| Formula | Space group | System | Theory | Remark | Result |
|---|---|---|---|---|---|
| InGaZnO4 | P2/m | Hf on In's site next to a vacancy of Ga, with its cations ordered, on the In site with 6 O neighbours at a mean 2.19 Å, net spin 3 μB at charge +3 and 2 μB at charge +2 | DD-r2SCAN | the same atoms are lower as another defect; the spin is unsure; an unsure charge correction | mass-weighted structural difference ΔQ = (Σ mi ΔR_i²)^½ between charge states +3 and +2 3.75 amu^½ Å; max. atomic displacement, +3/+2 0.27 Å |
| alpha-quartz SiO2 | P3221 | As on Si's site next to C on O's site, net spin 0 μB at charge +1 and 1 μB at charge 0 | DD-r2SCAN | it has rearranged away from the named sites; the same atoms are lower as another defect | mass-weighted structural difference ΔQ = (Σ mi ΔR_i²)^½ between charge states +1 and 0 2.65 amu^½ Å; max. atomic displacement, +1/0 0.31 Å |
| cubic O3Sc2 | No. 206 | Sc vacancy, scandium site having 6 oxygen neighbours, mean distance 2.12 Å, excess of spin-up over spin-down worth 0 μB at charge +1 and 1 μB at charge 0 | HISS | the spin is unsure; may be a broken-symmetry spin state | mass-weighted structural difference ΔQ = (Σ mi ΔR_i²)^½ between charge states +1 and 0 2.12 amu^½ Å; max. atomic displacement, +1/0 0.18 Å |
| interstitial oxygen near the interface between amorphous HfO2 and the underlying amorphous InGa3Zn2O8 | - | 2.5 Å inside amorphous HfO2 from interface 1, 2×Hf + 1×O bonding in charge state +2, 3×Hf + 1×Zn in charge state -2 | HSE06 | one site in one model; a metastable level; the defect moves or rebonds away from this site; this method missed its lab check; includes rebonding | mass-weighted atomic displacement on charge capture or emission, ΔQ (0/-1) 10.1 amu^½ Å |
| 4H-CSi | - | Cl replacing C paired with H at an interstitial site, at the k site of the C sublattice, magnetization 1 μB (charge state +1) and 0 μB (charge state 0), metastable geometry in charge state 0 | DD-r2SCAN | depends on the cell's size | mass-weighted structural difference ΔQ = (Σ mi ΔR_i²)^½ between charge states +1 and 0 1.06 amu^½ Å; max. atomic displacement, +1/0 0.14 Å |
| cubic In2O3 | - | Re replacing In, indium site having 6 oxygen neighbours, mean distance 2.19 Å, excess of spin-up over spin-down worth 1 μB at charge +3 and 2 μB at charge +2 | HISS | - | mass-weighted structural difference ΔQ = (Σ mi ΔR_i²)^½ between charge states +3 and +2 2.26 amu^½ Å; max. atomic displacement, +3/+2 0.18 Å |
| GaN | - | Ga vacancy paired with F at an interstitial site, M_tot = 1 μ_B at q = -1, M_tot = 0 μ_B at q = -2 | HISS | - | mass-weighted structural difference ΔQ = (Σ mi ΔR_i²)^½ between charge states -1 and -2 1.98 amu^½ Å; max. atomic displacement, -1/-2 0.23 Å |
| monoclinic O2Zr | - | Be replacing Zr, total magnetization (μB): 0 for q = 0, 1 for q = -1, metastable minimum for q = -1 | HISS | it has rearranged away from the named sites; the same atoms are lower as another defect; one charge is never the lowest (negative U) | mass-weighted structural difference ΔQ = (Σ mi ΔR_i²)^½ between charge states 0 and -1 6.25 amu^½ Å; max. atomic displacement, 0/-1 0.89 Å |